Computed values

PBE predicts that the (130) surface of Lu2YON2 (space group Immm) has an E_vac − EF of 2.00 eV.
r²SCAN+rVV10 gives the CoLaSn2 (001) surface (space group Cmcm) (ISPIN = 1) an E_vac − EF of 4.11 eV.
r²SCAN predicts that the ErPt2Si2 (103) surface (space group I4/mmm) has an E_vac − EF of 4.25 eV.
r²SCAN predicts that the La4NNi (001) surface (space group Cmcm) (ISPIN = 1) has an E_vac − EF of 2.65 eV.
r²SCAN+rVV10 gives the Pb2Pd (311) surface (space group Fm-3m) an E_vac − EF of 4.17 eV.
PBE gives the (0001) surface of BaSi2 (space group P6/mmm) (another cut) an E_vac − EF of 2.14 eV.
PBE gives the alpha-Y (10-12) surface an E_vac − EF of 2.84 eV. In experiments on Y (hcp, P63/mmc), the work function is 3.1 eV (polycrystal).
PBE predicts that the (001) surface of BaY3Pb2 (space group P4/nmm) has an E_vac − EF of 1.65 eV.
r²SCAN gives the (112) surface of SrCu2Si2 (space group I4/mmm) an E_vac − EF of 3.85 eV.
r²SCAN+rVV10 gives the (001) surface of CsIr2Si2 (space group I4/mmm) an E_vac − EF of 1.15 eV.
r²SCAN+rVV10 gives the NaCl-type AsTh (100) surface an E_vac − EF of 3.12 eV.
r²SCAN+rVV10 gives the ordered Rb0.5K0.5Pt2 (110) surface (space group F-43m) an E_vac − EF of 3.44 eV.
PBE gives the Ir2Si (210) surface (space group Fm-3m) an E_vac − EF of 5.26 eV.
PBE gives the IrLa2Mg (311) surface (space group Fm-3m) an E_vac − EF of 2.69 eV.
PBE gives the IrLaRu3Y (0001) surface (space group P-3m1) an E_vac − EF of 2.54 eV.
PBE gives the AuGeK (11-20) surface (space group P6_3/mmc) an E_vac − EF of 2.93 eV.
r²SCAN+rVV10 predicts that the (10-12) surface of Yb2Th3 (space group P-3m1) has an E_vac − EF of 3.36 eV.
PBE gives the NiTh (10-1) surface (space group P2_1/m) (ISPIN = 1) an E_vac − EF of 3.05 eV.
r²SCAN+rVV10 predicts that the BaIrRhSb2 (001) surface (space group I-4m2) has an E_vac − EF of 1.62 eV.
r²SCAN predicts that the SiVZr (001) surface (space group P4/nmm) has an E_vac − EF of 2.82 eV.
r²SCAN gives the (0001) surface of Tl2Pb5Bi2Te10 (space group R-3m) an E_vac − EF of 5.56 eV.
PBE gives the CsCl-type BeCo (110) surface (ISPIN = 1) an E_vac − EF of 5.01 eV.
r²SCAN predicts that the HPdSr (111) surface (space group Cmcm) has an E_vac − EF of 2.78 eV.
r²SCAN gives the Au4Mg (301) surface (space group I4/m) an E_vac − EF of 4.53 eV.
r²SCAN+rVV10 predicts that the (111) surface of Zr2ReRh (space group Fm-3m) has an E_vac − EF of 3.61 eV.
r²SCAN+rVV10 predicts that the AsCeRh (101) surface (space group Pnma) has an E_vac − EF of 3.85 eV.
r²SCAN predicts that the L21 AlNi2Zr (110) surface (ISPIN = 1) has an E_vac − EF of 3.86 eV.
r²SCAN predicts that the (0001) surface of hcp Hf (space group P63/mmc) has an E_vac − EF of 4.46 eV. In experiments on Hf (P63/mmc), the work function is 3.53 eV (thermal work function, thermionic).
PBE gives the BeIr2Si (100) surface (space group Fm-3m) an E_vac − EF of 4.62 eV.
r²SCAN+rVV10 predicts that the (10-10) surface of Ba3ScTe2Se3 (space group P63/mcm) has an E_vac − EF of 2.21 eV.
r²SCAN predicts that the GeLaPt (021) surface (space group Pmmn) has an E_vac − EF of 2.71 eV.
r²SCAN gives the BaRe2Si2 (001) surface (space group I4/mmm) an E_vac − EF of 1.13 eV.